Crystal	Symmetry	System	Functional	Volume [Å³ per atom]
Ta6TiV3Ag2	I4mm	-	r²SCAN	16.6
Rh4CoSi2	R-3m, no. 166	-	r²SCAN	13.4
K2LiCrH6	P-3m1, no. 164	-	WC	13.7
AgCoCl3	Cmc2_1, no. 36	-	PET-OMat-S+D3(BJ) (machine-learned potential)	23.4
Ag2Sb2MnTe6	C2/m, no. 12	-	HSE	28.9
HgMg4Se2Te3	R3m, no. 160	-	r²SCAN	31.0
Cs2AuBi	Cmcm, no. 63	biaxial ε_∥ = +3%, (001) plane	GGA-PBEsol	43.7
PtZn7Ni	Fmm2	-	HSEsol	13.5